Calculated properties

Zr6CuC4 (space group Cmcm); r²SCAN; absorption cross section per unit volume of a small sphere in water from 400 to 700 nm: 15 μm²/μm³; absorption cross section per unit volume of a small sphere in water from 700 to 1350 nm: 7.3 μm²/μm³
Sr3Pt8Ga (space group R3m); r²SCAN; absorption cross section per unit volume of a small sphere in water from 400 to 700 nm: 15 μm²/μm³; absorption cross section per unit volume of a small sphere in water from 700 to 1350 nm: 5.4 μm²/μm³
tetragonal ZrPt7Si2 (space group I4/mmm); r²SCAN; absorption cross section per unit volume of a small sphere in water from 400 to 700 nm: 10 μm²/μm³; absorption cross section per unit volume of a small sphere in water from 700 to 1350 nm: 4.5 μm²/μm³
orthorhombic Sc3IrGe3 (space group Cmcm); r²SCAN; absorption cross section per unit volume of a small sphere in water from 400 to 700 nm: 14 μm²/μm³; absorption cross section per unit volume of a small sphere in water from 700 to 1350 nm: 5.9 μm²/μm³